Calculated properties

Within PBEsol, Sc2CrS4 (C2/m) is found to have an atomic volume of 18 Å³ per atom.

Sn5Se7 (C2/m, #12) was studied in r²SCAN, where its atomic volume equals 28 Å³ per atom.

Within HSE06, BaMgGa3 (I-4m2, #119) is found to have an atomic volume of 24 Å³ per atom.

LaPt4Ag (F-43m, #216) was studied in PBEsol, where its atomic volume equals 18 Å³ per atom.

Within r²SCAN, Nb2Ru5Ir (Amm2, #38) is found to have an atomic volume of 15 Å³ per atom.

Within r²SCAN, LaRu2SiGeN (I4mm, #107) is found to have an atomic volume of 17 Å³ per atom.

Within PBEsol, InAl2P2Sb (Cm, #8) (+1.2% uniaxial deformation along [100]) is found to have an atomic volume of 25 Å³ per atom.

TiHfCAs (P-6m2, #187) was studied in PBEsol, where its atomic volume equals 14 Å³ per atom.